{"formula": "CHf3N2", "sg": "P2/m", "case": "substitutional O impurity at the N site (O_N) (site 1 of 3), O doping level: 12.5%", "xc": "GGA-PBEsol", "density of states within about 0.4 eV of the Fermi energy [states/eV per atom]": 0.266}
{"formula": "Mo2Zr", "sg": "I41/amd", "case": "-0.8% biaxial strain in the (001) plane", "xc": "optB88-vdW", "density of states within about 0.4 eV of the Fermi energy [states/eV per atom]": 0.642}